## Cs2PbH4 in I4/mmm
revTPSS results
remark: doubtful
electron effective mass: 0.11 m_e

## GaAlB3N5 in No. 160
TASK results
electron effective mass: 0.43 m_e

## barium palladium oxide BaPdO3 in No. 194
TASK results
electron effective mass: 1.31 m_e

## B2NP in P3m1
HSEsol results
electron effective mass: 0.38 m_e

## indium gallium phosphide InGa4P5 in No. 160
rev-vdW-DF2 results
electron effective mass: 0.08 m_e

## InAl3P3Sb in No. 25
SG4 results
electron effective mass: 0.29 m_e

## thallium magnesium aluminum chloride TlMgAlCl6 in No. 149
HSE06 results
electron effective mass: 1.08 m_e

## lithium thallium chloride LiTlCl2 in No. 63
PBEsol results
electron effective mass: 0.54 m_e

## Cd3BeS2Se2 in No. 160
r²SCAN+D3(BJ)-ATM results
electron effective mass: 0.16 m_e

## thallium magnesium scandium chloride TlMgScCl6 in No. 149
HSE06 results
electron effective mass: 2.01 m_e

## MgCd3Se3S in No. 160
PBEsol results
electron effective mass: 0.11 m_e

## GaGe2P in No. 122
r²SCAN results
electron effective mass: 0.15 m_e

## gadolinium sodium indium sulfide Gd3Na2InS6 in No. 12
PBEsol results
remark: doubtful
electron effective mass: 8.25 m_e

## silver scandium indium sulfide Ag2ScInS4 in No. 82
r²SCAN results
electron effective mass: 0.39 m_e

## MgCd2STe2 in No. 119
PBEsol results
electron effective mass: 0.12 m_e

## Al2CS in I-42d
r²SCAN results
electron effective mass: 0.32 m_e

## AlGaSi2O6 in No. 157
rMS-RPBEl results
electron effective mass: 0.40 m_e

## Al3PAs2 in Imm2
PBEsol results
remark: doubtful
electron effective mass: 0.31 m_e

## Cs2MoOF5 in No. 107
r²SCAN results
electron effective mass: 5.58 m_e

## InAl2NP2 in No. 44
HLE17 results
electron effective mass: 0.19 m_e

## RbCdInF6 in P312
r²SCAN results
electron effective mass: 0.62 m_e

## GeCd2Zn3O6 in No. 146
HISS results
electron effective mass: 1.79 m_e

## magnesium niobium bismuth nitride Mg4NbBiN6 in No. 8
PBEsol results
electron effective mass: 0.46 m_e

## KLiGeF6 in No. 149
PBEsol results
electron effective mass: 0.75 m_e

## potassium thallium chloride K2TlCl3 in No. 71
r²SCAN results
remark: doubtful
electron effective mass: 1.09 m_e

## sodium lutetium oxide Na3LuO3 in No. 221
r²SCAN results
electron effective mass: 0.40 m_e

## CdMg7S5Se3 in No. 156
PBEsol results
electron effective mass: 0.25 m_e

## BaSbH in R3m
r²SCAN results
electron effective mass: 0.39 m_e

## sodium platinum sulfide Na2PtS2 in No. 71
mBJ results
remark: doubtful
electron effective mass: 0.55 m_e

## Pb2Sn2TeSSe2 in Pm
r²SCAN results
remark: doubtful: the gap is so narrow that the bands may be inverted
electron effective mass: 0.30 m_e

## Sb2Te5 in No. 43
HSE06 results
electron effective mass: 0.53 m_e

## Na2MgGeTe4 in No. 82
PBEsol results
electron effective mass: 0.60 m_e